Simulation summary

breaking of the Si-Ge bond in a cluster model of SiGe, SiH2(GeH3)-GeH3, on reaction with H2F3⁻ in the aqueous phase, with 3 extra explicit water molecules and 1 M etchant, via an associative route by PBE0-D3(BJ)/SMD//B3LYP-D4 (remark: this method missed its lab check; ωB97M-V's barriers for Ge and SiGe are far above those from measured etch rates) => overall free-energy barrier ΔG‡ (25 °C, largest climb from the reactants or any earlier minimum) 97.9 kJ mol⁻¹, log10(k_Eyring/s⁻¹) per bond at 25 °C with 1 mol/L etchant -4.4
the gas-phase reaction cyclo[C(CH2CH3)(SiH3)CHCHCHCH] → cyclo[CH(CH2CH3)CHCHCHCH] + SiH2 by ωB97M(2)//PBE0-D3(BJ) (remark: the same calculation in ωB97M-V missed its lab check on main-group barriers) => activation enthalpy of an individual reaction step at 298 K 290.0 kJ mol⁻¹
InGaZnO4 in P2/m, complex formed by an O monovacancy and substitutional Li on the Zn site, Ga and Zn ordered in rows, charge 0, spin 1/2, on the O site with 3 In and 1 Zn at a mean 2.12 Å, about Cs symmetry, nucleus: O with 1 Zn at 2.03 Å and 3 In at 2.13 to 2.19 Å, 3.94 Å from the atom with the most spin by DFT-HSE06 (remark: this charge is never the stable one) => smallest-magnitude principal value of the ¹⁷O hyperfine tensor -68.6 MHz, oxygen-17 hyperfine interaction tensor eigenvalue with the middle absolute value -70.0 MHz, ¹⁷O HFC principal value Aii (greatest in magnitude) -103 MHz, core-polarization contribution to the ¹⁷O isotropic hyperfine coupling constant 7.52 MHz
CoCp(CO)2 adsorbed on hydroxylated rutile SnO2(110), with 4.7 terminal OH and 4.7 bridging OH per nm², 0.78 intact molecules per nm² by RPBE-D3//r2SCAN+rVV10 (remark: not checked against measurements; the gap nearly closes, so it's sensitive to the cell and method; depends on the slab's thickness) => adsorption energy (negative if bound) -0.56 eV